rhombohedral In2GaAlO6 in R3, uniaxial [0001] strain of +2.25%, laterally clamped by PBE → directionally averaged hole effective mass (harmonic mean) 1.706 mₑ, strain energy 4.453 meV/atom, longitudinal stress in uniaxial tension (+) or compression (−) 6.011 GPa
trigonal MgB2Br8 in P-3m1, pressure: 4 GPa by PET-OMat-S+D3(BJ) (machine-learned potential) → V/N 22.9 Å3/atom